Compound & Space group & System & Method & Remark & Result \\
\hline
Fe2NiZnP & P4/mmm & - & HSE06 hybrid DFT & not the ground state & density of states within about 0.2 eV of the Fermi level 0.272 states/eV per atom; spin polarisation near the Fermi level -33.47 %; largest spin moment on one atom 2.856 μB \\
TiIrCu$_4$ & No. 216 & +2.4% biaxial strain in the (001) plane & r²SCAN+rVV10+SOC & - & density of states within about 0.2 eV of the Fermi level 0.785 states/eV per atom; energy relative to the unstrained cell 14.46 meV/atom; mean in-plane stress, positive in tension 7.492 GPa \\
Mg$_3$Lu$_4$Al & No. 123 & +1.2% biaxial strain in the (001) plane & r²SCAN+D3(BJ)+SOC & - & density of states within about 0.2 eV of the Fermi level 0.711 states/eV per atom; energy relative to the unstrained cell 1.334 meV/atom; mean in-plane stress, positive in tension 0.799 GPa \\
TaHfW$_2$ & No. 225 & - & vdW-DF2 & - & density of states within about 0.2 eV of the Fermi level 1.241 states/eV per atom; mean Fermi velocity 5.284 10⁵ m/s; shear modulus (Hill average) 59.60 GPa; Young's modulus (Hill average) 161.9 GPa; elastic constant C11 263.2 GPa; elastic constant C12 154.6 GPa \\
GaBiN & No. 166 & - & rev-vdW-DF2 & - & density of states within about 0.2 eV of the Fermi level 0.225 states/eV per atom \\
V$_2$CrP$_6$ & No. 191 & - & r²SCAN+SOC & - & density of states within about 0.2 eV of the Fermi level 0.904 states/eV per atom \\
Mg & No. 139 & - & DFT (PBEsol) & - & density of states within about 0.2 eV of the Fermi level 0.432 states/eV per atom; mean Fermi velocity 10.43 10⁵ m/s; elastic constant C11 31.50 GPa; elastic constant C12 41.33 GPa; elastic constant C13 35.21 GPa; elastic constant C33 49.37 GPa \\
TaTi3C2Ge2 & Pmm2 & +1.6% uniaxial strain along [001] & r2SCAN meta-GGA & doubtful: the average over energy may be far from the value at the Fermi level itself, and can even change the other way & density of states within about 0.2 eV of the Fermi level 0.525 states/eV per atom \\
gray As & No. 166 & +4.5% uniaxial strain along [11-20], other dimensions held & HSE06+D3(BJ) & doubtful: the k-mesh, or the interpolation on it, may be too coarse & density of states within about 0.2 eV of the Fermi level 0.046 states/eV per atom \\
BaMgCu$_5$P$_2$ & No. 123 & on the lattice of BaMgNi5P2 & HSE06 hybrid DFT & doubtful & density of states within about 0.2 eV of the Fermi level 0.162 states/eV per atom \\
Ti$_2$NbWC$_3$ & No. 8 & +2.4% biaxial strain in the (001) plane, other dimensions held & DFT (PBEsol) & doubtful: the average over energy may be far from the value at the Fermi level itself, and can even change the other way & density of states within about 0.2 eV of the Fermi level 0.417 states/eV per atom \\
CoNiW2P4 & P-3m1 & - & DFT-LDA & - & density of states within about 0.2 eV of the Fermi level 0.331 states/eV per atom \\
LiO & No. 225 & - & r2SCAN meta-GGA & - & density of states within about 0.2 eV of the Fermi level 1.225 states/eV per atom; mean Fermi velocity 2.543 10⁵ m/s; energy relative to the P63/mmc structure 590.5 meV/atom \\
EuMg$_5$ & No. 65 & - & LDA+U+SOC & not the ground state & density of states within about 0.2 eV of the Fermi level 0.472 states/eV per atom; largest spin moment on one atom 6.742 μB; largest orbital moment on one atom, in size 0.027 μB \\
Hf$_2$NbMo$_3$ & No. 166 & +2% biaxial strain in the (0001) plane & DFT (PBEsol) & - & density of states within about 0.2 eV of the Fermi level 0.604 states/eV per atom; energy relative to the unstrained cell 13.22 meV/atom; mean in-plane stress, positive in tension 5.994 GPa \\
ordered Hf$_{0.5}$Ti$_{2.5}$C$_2$ & No. 156 & at 16 GPa & r²SCAN+SOC & - & density of states within about 0.2 eV of the Fermi level 0.288 states/eV per atom \\